Simulation summary

[r2SCAN+rVV10] AlCl3/TiN(100) adsorption system with a bare substrate, associative (non-dissociative) adsorption at 0.86 nm⁻²: shortest Cl-Ti bond length between adsorbate and surface = 2.64 Å, shortest Al-N bond length between adsorbate and surface = 1.86 Å, largest change in aluminum-chlorine bond length on adsorption = 0.106 Å
[r2SCAN+rVV10] WOCl4 adsorbed at the bare (101) facet of anatase-phase TiO2, associative (non-dissociative) adsorption at 0.86 nm⁻² (remark: partly dissociated, with a bond stretched by over 18%; at best metastable, as a reacted form is lower in r2SCAN+rVV10): shortest Cl-Ti bond length between adsorbate and surface = 2.42 Å, shortest W-O bond length between adsorbate and surface = 1.91 Å, largest change in tungsten-chlorine bond length on adsorption = 0.504 Å, largest change in tungsten-oxygen bond length on adsorption = 0.009 Å